{"formula": "perovskite SrHfS3", "sg": "Pnma", "case": "(010) surface, ending in S over Hf, from the bulk band edges", "xc": "DFT (r2SCAN)", "ionization energy [eV]": 6.6}
{"formula": "monoclinic SrLaO2(O2)", "sg": "Cm, No. 8", "case": "(100) face, terminated by O over O, O and La, from the bulk band edges", "xc": "DFT (r2SCAN)", "ionization energy [eV]": 5.8}
{"formula": "(1-11) triclinic C24H28B2CaN16O2 surface", "sg": "P-1, No. 2", "case": "terminated by H (out of CH2) over CN (out of C2H2N), H, C2H2N, CH2 (out of C2H2N), H, C2N, H, CH (out of CH2) and HO, from the bulk band edges", "xc": "r2SCAN+rVV10", "ionization energy [eV]": 6.6}
{"formula": "(100) elpasolite Rb2NaYF6 surface", "sg": "Fm-3m, No. 225", "case": "terminated by a half-occupied layer of Rb2F2 over NaYF4, from the bulk band edges", "xc": "hybrid DFT (HSE06)", "ionization energy [eV]": 8.5}